Simulation summary

Al4CoRh2Ir (space group #166), (10-10)-oriented surface, d_slab = 6.0 Å by r2SCAN+rVV10 => theoretical E_gap 0.0 eV
TlLi2AsI6, (11-20) surface slab, around 11 Å in thickness, indices relative to the ordered structure's axes, outermost I exchanged for Br by TM (remark: doubtful: a label or description may not fit the structure that was computed) => theoretical minimum direct band gap 1.804 eV